Simulation summary

r2SCAN0 predicts that AgGa3As2Se2 (space group P-4m2) has a computed band gap of 1.81 eV.

r2SCAN+D4 gives Be$_{3}$CdMg$_{2}$Se$_{6}$ (space group #5) a hole mass (harmonic mean over directions) of 0.451 m_e.

DFT-LDA gives CaMoS$_{4}$ (space group #88) a bulk modulus of 50 GPa.

PET-OMat-S (machine-learned potential) predicts that Al$_{7}$Ba$_{2}$Si (space group #115) has an elastic constant C44 of 31.56 GPa, a Poisson's ratio (Hill average) of 0.289, a longitudinal speed of sound in a polycrystal of 4.973 km/s, a transverse speed of sound in a polycrystal of 2.710 km/s and an elastic Debye temperature of 314.4 K.

optB86b-vdW gives Mo$_{2}$TaTi (space group #65) (remark: doubtful: it includes the strain energy of another functional's geometry) an energy of formation of -0.08 eV per atom.

PET-OMat-S (machine-learned potential) predicts that GaNi$_{4}$Ti (space group #216) has a bulk modulus of 178 GPa.

hybrid DFT (HSE06) predicts that Ir$_{4}$Ni (space group #166) has a density of states within about 0.2 eV of the Fermi level of 0.729 states/eV per atom.

r2SCAN+D3(BJ)-ATM gives ScGaWO6 (space group P-31c) a hole mass (harmonic mean over directions) of 1.091 m_e.